formula	symmetry	system	theory	remark	result
gaseous La(NH2)2⁺	-	singlet, cation of: diamidolanthanum	ωB97X-D3(BJ)	-	La–N interatomic distance (central atom to ligand) 2.215 Å; N–La–N interatomic angle 107 deg
clean Mo(110)	-	intact adsorbed TaCl5, θ = 0.89 nm⁻²	r2SCAN on r2SCAN+rVV10 geometries	at best metastable, as a reacted form is lower	surface work function in the presence of the adsorbate 5.36 eV
isolated neutral Fe–Ni atom pair	-	lowest electronic state found, relative to the separated-atom limit	scalar-relativistic PBE0	not checked against measurements	interatomic potential at 2 Å -0.936 eV
clean monoclinic ZrO₂(1̄11) slab	-	C atom (bonded to 2 H and 2 C; one of 2 alike) of intact adsorbed Ru(EtCp)2, θ = 0.75 nm⁻²	r2SCAN on r2SCAN+rVV10 geometries	-	ground-state Bader charge of C 0.06 e; Bader atomic charge q(C) in the core-hole final state, hole charge counted -1.08 e; ΔN_Bader of the adsorbate (core-hole state minus ground state, overestimates charge transfer) 0.07
hydrogen-terminated silicon (111) with one Si-H bond per top-layer atom	-	etch step (*Si)SiHCl2 → *SiH + SiCl2(g) (SiCl2 leaving), lateral cell size: 1.15 nm²	transition-state theory on HSE06-D3(BJ)//r2SCAN+rVV10 with a CCSD(T) cluster correction	r2SCAN+rVV10 missed its lab check on barriers	log₁₀[k(25 °C)/s⁻¹] for the barrier-crossing step -22.4; log₁₀[k(250 °C)/s⁻¹] for the barrier-crossing step -7.2; log₁₀[k(600 °C)/s⁻¹] for the barrier-crossing step 0.9
surface-bound SiC on silicon-terminated C54-TiSi₂(111)	-	-	rev-vdW-DF2	-	net Bader charge of the adsorbate -1.90 e; work-function difference between the surface with and without the adsorbate, one adsorbate per 1.36 nm² 0.01 eV; highest unscaled harmonic adsorbate frequency ω_max 689 cm⁻¹
gas-phase silylation reaction WO₂Cl₂ + SiH₄ → WO₂(SiH₃)Cl + HCl	-	-	PW6B95-D3(BJ)//ωB97X-D3(BJ)	not checked against measurements	heat of reaction ΔH at 298 K 114.9 kJ mol⁻¹
amorphous In-Ga oxide (In:Ga = 2:1)	-	In atom (bonded to 5 O; 2.91 Å from the defect) at interstitial H (charge -1; as a hydroxyl; nearest metals In at 2.5 Å, Ga at 2.5 Å, In at 2.6 Å, In at 2.6 Å and In at 2.9 Å)	LAK on r2SCAN geometries	such values missed their lab check, which had only other elements; a learned potential made the glass; it may ionize in a larger cell; metals trap two of the electrons, and in HSE06 such forms are almost never as stable as charge +1; includes a lasting rearrangement of the glass	C_Q (e²qQ/h) of ¹¹⁵In 251 MHz
amorphous InGaZnO₄ quenched at 3 K/ps	-	O atom (neighbours Zn at 1.98 Å (which has 4 O), In at 2.03 Å (4 O), In at 2.13 Å (6 O); 2.42 Å from the defect) at an O vacancy (charge +2; the missing O was bonded to 1 In, 1 Ga and 2 Zn; nearest metals Zn at 2.1 Å, Zn at 2.3 Å, In at 2.5 Å, Zn at 3.0 Å and Ga at 3.1 Å), convolved with a 1 eV broadening function, energies calibrated on the observed peak of ZnO	LAK with a full core hole on r2SCAN geometries	not checked against measurements; a learned potential made the glass; includes a lasting rearrangement of the glass	oxygen K-edge photoabsorption cross section at peak 1 of 2 1.00 Mb; O K-edge XANES peak height (absolute cross section, 2nd of 2 peaks) 0.51 Mb
the gas-phase reaction Hf(SiH3)4 → Hf(SiH3)3 + SiH3	-	-	r2SCAN-D4//PBE0-D3(BJ)	not checked against measurements	enthalpy of bond dissociation at 298 K 236.5 kJ mol⁻¹
AlH₂Cl* ⟶ AlH₂* + Cl* at the Al-terminated (110) facet of γ-phase TiAl	-	-	optB88-vdW//rev-vdW-DF2	the same calculation in rev-vdW-DF2 missed its lab check; a bond is so stretched that an adsorbate may be little more than its pieces	barrier height from the adsorbed reactant to the transition state 0.52 eV
a shorted capacitor of polar (Pca21) Hf0.5Zr0.5O2 (111) between Cr(111) electrodes	-	6 cation planes thick, ordered alloy, bcc Cr strained to fit the film, abrupt single-domain model, polarization counted from cubic fluorite	RPBE on r2SCAN+rVV10 geometries	the same calculation in HSE06 missed its lab check; the electrode is strained by up to 6.0%; sensitive to spin	electron barrier height for polarization directed away from the interface 0.94 eV; electron barrier height for polarization directed toward the interface 1.32 eV; p-type SBH (polarization away from the interface) 3.21 eV; Schottky barrier for holes ΦBp (P toward the contact) 2.83 eV
charge-compensated Al/Sc co-doped polar orthorhombic Hf₀.₅Zr₀.₅O₂ (Pca2_1) with Al on 6.25% and Sc on 6.25% of cation sites and vacancies on 3.12% of O sites	-	zero stress, one Hf₁₄Zr₁₄Al₂Sc₂O₆₂ special quasirandom structure (SQS)	HSE06	not checked against measurements; a more distorted form of the stress-free polar phase is lower	calculated E_gap (counting any defect levels) 5.3 eV
amorphous Si₄₂C₁₀O₆₄ cell representing H-free SiOC with 9 at.% C	-	one Ne atom, passing through a ring of 7 Si and 7 O at one periodic cell's bottleneck, centred 2.28 Å from the nearest atom of the undisturbed structure, closest contact 2.43 Å between Ne of the gas and O of the glass	r2SCAN on r2SCAN+rVV10 geometries	not checked against measurements; the glass is a bond-switching model	activation energy of permeability (peak of the lowest-barrier path across the glass, gas-phase reference) 0.30 eV; migration barrier from the lowest-energy site to the highest saddle point on the most favorable path through the glass 0.35 eV
NiAl	Pm3̄m	Ru dissolved, chemical potentials bounded by the elemental phases or spontaneous vacancy formation, competing compounds not considered	optB86b-vdW on r2SCAN geometries	the same calculation in r2SCAN missed its lab check	Q (V_Ni mechanism, equilibrium, Ni-rich, from the most stable site) 4.32 eV; equilibrium activation energy Q for diffusion via Ni vacancies in the Al-rich limit, measured from its lowest-energy site 3.26 eV
amorphous In-Ga-Zn oxide (In:Ga:Zn = 1:3:2)	-	O atom (bonded to 2 Ga and 2 Zn; 2.77 Å from the defect) at an O vacancy holding one H (charge +1; as H on metal; the missing O was bonded to 1 In, 1 Ga and 1 Zn; nearest metals Zn at 1.7 Å, Ga at 2.0 Å, In at 2.6 Å, Ga at 3.1 Å and Ga at 3.2 Å)	LAK on r2SCAN geometries	such values missed their lab check; a learned potential made the glass	¹⁷O C_Q -2.00 MHz
VAl₃	I4/mmm	(001) face, outer planes as cut: Al2/AlV/Al2/AlV at depths of 0.0/2.1/4.1/6.2 Å, axes: 3.8 × 3.8 × 8.3 Å	r2SCAN+rVV10//rev-vdW-DF2	not checked against measurements	surface energy σ (at mid-range chemical potentials) 2.1 J/m2
amorphous In-Zn mixed oxide with a molar In-to-Zn ratio of 1:3	-	Zn atom (bonded to 4 O; 3.09 Å from the defect) at an O vacancy holding one H (charge -1; as H on metal; the missing O was bonded to 1 In and 3 Zn; nearest metals In at 1.4 Å, Zn at 1.8 Å, Zn at 2.1 Å, Zn at 2.7 Å and Zn at 3.3 Å)	HSE06 on r2SCAN geometries	such values missed their lab check; a learned potential made the glass; it may ionize in a larger cell; metals trap two of the electrons, and in HSE06 such forms are almost never as stable as charge +1	⁶⁷Zn quadrupole coupling constant (C_Q) -27.1 MHz
the gas-phase dissociative ionization e⁻ + CuCp(OH) → CuCp⁺ + OH + 2 e⁻	-	-	B2GP-PLYP-D3(BJ)//ωB97X-D3(BJ)	not checked against measurements	thermochemical reaction threshold ΔE(0 K) 9.76 eV
gas-phase reaction MoCl5(NCMe) → MoCl5 + MeCN	-	NCMe: acetonitrile	CCSD(T)//PBE0-D3(BJ)	-	enthalpy of bond dissociation at 298 K 60.8 kJ mol⁻¹
Ir(111), with a quarter layer of O in fcc hollows (2×2)	-	O atom (bonded to H and C; donating an H bond to O) of intact adsorbed HCOOH, coverage 0.98 per nm²	PBEsol ΔSCF on r2SCAN+rVV10 geometries	-	O 1s BE (vs. EF, one-point calibration to experiment) 533.16 eV
freestanding (011̄2)-oriented α-Ga₂O₃ (corundum structure, R3̄c) film 4 cation layers thick	-	5.0 x 5.0 x 13.4 Å reference cell for hkl, uncovered surfaces	HSE06 on r2SCAN+rVV10 geometries	this method missed its lab check; the k-mesh can miss a band edge	IP (bulk VBM, average of both sides) 7.85 eV
gas-phase reaction PH2(nPr) → PH2 + nPr	-	-	PBE0-D3(BJ)	-	P-C bond length to the leaving ligand in the reactant 1.851 Å; total Wiberg-Mayer bond index to the leaving ligand 1.00; reciprocal of the compliance constant of the bond that breaks 275 N/m; Bader charge of the leaving ligand in the reactant -0.45 e; vertical bond dissociation energy, electronic energy only 340 kJ mol⁻¹
a-In–Ga–Zn–O with cation ratio In:Ga:Zn = 1:3:6	-	Zn atom (bonded to 4 O at 1.93 to 2.24 Å), pristine, quenched model 1	r2SCAN with semicore states	such values missed their lab check; a learned potential made the glass	⁶⁷Zn quadrupole coupling constant (C_Q) 37.6 MHz
aqueous cleavage of the B-O bond of B(OH)2-OPO(OH)2 (a cluster model of borophosphosilicate glass) by HF2⁻	-	microsolvated by 3 extra waters, 1 mol/L etchant, associative route	PBE0-D3(BJ)/SMD//B3LYP-D4	this method missed its lab check; the change with temperature is unreliable	log10 of the pseudo-first-order Eyring rate constant per bond in s⁻¹ at 80 °C and 1 mol/L etchant 6.9
α-cristobalite SiO2(101) with 4.9 single silanols per nm²	-	band of the O-H stretch of weakly hydrogen-bonded OH bonded to Si (one mode per cell) at the reacting site after the step Mo(CO)6 → Mo(CO)5* + CO, 1.6 nm² cell	PBEsol	such values missed their lab check in r2SCAN+rVV10; the product may have lower forms	harmonic frequency ω 3698 cm⁻¹
TiO₂/SnO₂ superlattice (rutile phase, (110) stacking)	-	repeat unit of 1 then 1 cation planes, zero applied stress, Pm symmetry, ideal rutile parent-cell axes, a ≤ b	PBEsol on r2SCAN+rVV10 geometries	not checked against measurements	mean Born dynamical charge of titanium in the a direction 4.93 e; average Z*bb(Ti) 4.93 e; average Born effective charge of Ti along the c axis 7.18 e; mean Born dynamical charge of tin in the a direction 4.61 e; average Z*bb(Sn) 4.61 e; average Born effective charge of Sn along the c axis 4.40 e
the reaction CH3Cl* → CH3* + Cl* on Al-terminated Al3Ta(110)	-	-	harmonic transition-state theory on optB88-vdW//rev-vdW-DF2	the same calculation in rev-vdW-DF2 missed its lab check on barriers	base-10 logarithm of the forward reaction rate constant in s⁻¹ at 200 °C 7.2; base-10 logarithm of the forward reaction rate constant in s⁻¹ at 300 °C 8.1; base-10 logarithm of the forward reaction rate constant in s⁻¹ at 400 °C 8.8; log10 kb (s⁻¹ per site, unit coverages) at 300 °C -8.5; reactive sticking coefficient at 300 °C (log10) -3.4
clean Ru(0001)	-	reaction TiCl4 → TiCl4* (between the inhibitors) at a full inhibitor layer of butanethiol (bound by BuSH → C4H9S* + ½ H2; 5.7 per nm²), less one molecule per cell,, lateral cell area 1.57 nm², under 10 Pa of gas	transition-state theory on r2SCAN+rVV10	not checked against measurements; each molecule is taken to wait as the bound ion; from a constrained structure, not a true saddle; the adsorbed precursor is ionized, so this holds only at about one per cell; the inhibitors move aside, over an unknown barrier; the top may be a constrained point on the way into the layer; with estimated vibrations	log10 of the net rate per site in s⁻¹ at 150 °C, ignoring competing reactions 2.1; log10 of the net rate per site in s⁻¹ at 250 °C, ignoring competing reactions 1.8; log10 of the net rate per site in s⁻¹ at 350 °C, ignoring competing reactions 1.5
gas-phase reaction Sc(acac)3 → Sc(acac)2(CH3) + CH3C(O)CHCO	-	acac: acetylacetonate	transition-state theory on ωB97M-V with Lindemann falloff	this method missed its lab check on main-group rates; the saddle lies below the separated products; a bond opens before this saddle, over an unknown barrier	lg(k_upper / s⁻¹) at 300 °C, 100 Pa of N₂ -13.7
TiTaN₂	I4₁/amd	Ta-site Li, atomically ordered alloy	optB86b-vdW on r2SCAN geometries	not checked against measurements	solution energy of Li relative to bulk Li and bulk Ta -0.88 eV
a-In–Ga–Zn–O with cation ratio In:Ga:Zn = 1:1:2	-	O atom (bonded to 2 In and 1 Zn; 2.99 Å from the defect) at interstitial H (charge -1; as H on metal; nearest metals In at 1.8 Å, In at 2.0 Å, In at 2.9 Å, Zn at 3.0 Å and Zn at 3.0 Å)	r²SCAN	not checked against measurements; a learned potential made the glass; usually not the lowest form at this charge; includes a lasting rearrangement of the glass; without the cell's charged background, about 0.2 eV higher per unit of positive charge; with the core hole its sign may differ	initial-state O 1s core-level shift (CLS) from the mean O binding energy in the defect-free film -0.59 eV; defect-induced initial-state shift in the O 1s binding energy of the same atom -0.18 eV